Simulation summary

half-monolayer (2×1) phase of O in triply coordinated sites on Mo(110), surface Mo atom (bonded to 2 O and 10 Mo, and to O of the adsorbate; 1.0 Å below the adsorbate-free surface's top heavy atom) beside reacted Hf(OtBu)4 (split into C12H27HfO3 (on O) and C4H9O (on Mo)), coverage 0.55 per nm²
functional: r²SCAN on r²SCAN+rVV10 geometries
remark: other products may be lower
Bader charge of Mo (ground state): 0.89 e
Bader charge of Mo (with the core hole, counting its charge): 0.42 e